First-principles data

When Ba2Y2O5 [P4/mmm] is calculated with r2SCAN, the calculated density is 5.46 g/cm³. When C10H10Br2CdN2S2 [Fdd2] is calculated with r²SCAN+rVV10, the 2p orbital population per C atom (occupied states) is 2.7, the mean energy of the filled carbon 2p states measured from the valence band edge is -5.40 eV, the 3p orbital population per S atom (occupied states) is 4.5, the mean energy of the filled sulfur 3p states measured from the valence band edge is -1.78 eV, the 4p orbital population per Br atom (occupied states) is 5.7 and the mean energy of the filled bromine 4p states measured from the valence band edge is -1.36 eV.